Simulation summary

AlN, N-site B, charge -2, no free-carrier scattering, averaged over directions / HSE06 (partly with r²SCAN force constants) + T-matrix and Boltzmann transport (remark: the same calculation in r2SCAN missed its lab check on dopants that give free carriers; the defect's scattering is probably a little low; the change in the bonds probably reaches beyond the atoms calculated) / critical defect density nc for a 10% loss of lattice thermal conductivity (LTC) at 300 K 9.3e+18 cm⁻³ / critical defect density nc for a 50% loss of lattice thermal conductivity (LTC) at 300 K 1.4e+20 cm⁻³